1. NiAlTeO6 (P42nm, tetragonal): r2SCAN+U net moment 0.00 μB per atom
2. CrCl3 (C2/m, monoclinic): r2SCAN+U+rVV10 field gradient Vzz (Cr) 0.27 ×10²¹ V/m², field gradient's asymmetry (Cr) 0.04, quadrupole coupling size (Cr) 0.988 MHz, highest NQR line (Cr) 0.494 MHz
3. Cu2TcI6 (R-3): r2SCAN+rVV10 electron density of states mass 2.2 m_e, effective density of conduction states at 300 K 8.5e+19 per cm³, distance to the next conduction band of its spin 0.04 eV, hole mass 0.88 m_e, hole density of states mass 1.9 m_e, effective density of valence states at 300 K 6.8e+19 per cm³
4. CH3ON5 (Cc, monoclinic): r2SCAN+rVV10 energy of formation 0.00 eV per atom
5. SrAl2H8 (C2/m): r²SCAN distance to the next valence band 0.36 eV
6. Ba8Ga2Sn (C2/m, monoclinic): r²SCAN net spin moment (with spin-orbit coupling) 1.91 μB per formula unit
7. CrSn2F11 (Iba2, orthorhombic): r2SCAN+U hole mass (along b) 21 m_e, hole mass (along c) 30 m_e, hole mass (along a) 33 m_e
8. La3AsS5Br2 (Cc, monoclinic): r2SCAN+rVV10 shifted to the HSE06 gap onset of direct absorption at 1 per μm 3.34 eV, theoretical onset above band gap 0.24 eV, onset of direct absorption at 10 per μm 3.80 eV, direct absorption at 589 nm 0.00 per μm, efficiency of an ideal solar cell 0.5 μm thick by direct absorption 1.9 %
9. Np2Be4AlSi3 (P-4m2, tetragonal): r²SCAN wavelength (dip in reflectance) 510 nm, reflectance (dip in reflectance) 46 %
10. Pt5S4 (P21/c, monoclinic): r²SCAN elastic constant (C44) 73.7 GPa, elastic constant (C55) 49.7 GPa, elastic constant (C66) 123 GPa, elastic constant (C15) 2.1 GPa, elastic constant (C25) 5.4 GPa, elastic constant (C35) 2.2 GPa
11. Li2AuBi (F-43m, cubic): r²SCAN absorption of a small sphere in water (400 to 700 nm) 11 μm²/μm³, absorption of a small sphere in water (700 to 1350 nm) 7.8 μm²/μm³
12. MgTiPd4Zn2 (P4/mmm, tetragonal): r²SCAN wavelength (dip in reflectance) 420 nm, reflectance (dip in reflectance) 47 %
13. K2CN2 (C2/m, monoclinic): r²SCAN mean electron mass 0.71 electron masses
14. Sc2ZnSi (P21/m, monoclinic): r²SCAN states at the Fermi level per eV per atom of its element (Sc 3d) 1.15, states at the Fermi level per eV per atom of its element (Zn 3d) 0.019, states at the Fermi level per eV per atom of its element (Si 3p) 0.14
15. CsCo2P6O18 (C2/m, monoclinic): r2SCAN+U energy of formation -2.26 eV per atom
16. ordered Hg0.5Zn0.5S (I-42d, tetragonal): HSE theoretical band gap 1.62 eV